DFT results

GaIn₂Se₂S, ultrathin sheet, uniaxial strain of -1.5% parallel to the shortest primitive vector by HSE06@PBE → CBM depth below vacuum 4.0 eV